Computed values

[SCAN] Pt2Al3 (P-3m1), neutral platinum vacancy defect, calculated in a cell of 45 atoms: DOS near EF (about ±0.4 eV) = 0.200 states/eV per atom
[HSE12s] MgScGa (P63/mmc), (10-10) surface, 8.2 Å film (remark: doubtful: it includes the strain energy of another functional's geometry): surface formation energy = 1.64 J m-2
[r2SCAN+SOC] Y12Pb2As7Sb7 (R-3), distant pair (remark: doubtful: it includes the strain energy of another functional's geometry): defect pairing energy (negative when pairing is favourable) = 0.040 eV
[MACE-MPA-0 (machine-learned potential)] Y3Au2Ga (P4/mmm), neutral gallium on the gold site, 24-atom cell, chemical potentials of the pure elements: E_form = 0.56 eV
[r2SCAN+D4] Cs4HF3 (Pm-3m), chlorine atom occupying a fluorine lattice site, on 1 of 12 sublattice sites: ΔE_sub = 1.56 eV
[HSE12] Cs2IrClBr5 (I4mm): net magnetization = 0.11 Bohr magnetons per atom
[DFT (r2SCAN)] In2AlAs3 (Pm), iron atom occupying an aluminum lattice site (site 1 of 2), on 1 of 4 sublattice sites: ΔE_sub = 1.98 eV
[MACE-MPA-0 (machine-learned potential)] Mn2Fe3Ni5 (P2/m), neutral manganese on the nickel site (site 3 of 3), 30-atom cell, chemical potentials of the pure elements: E_form = 0.43 eV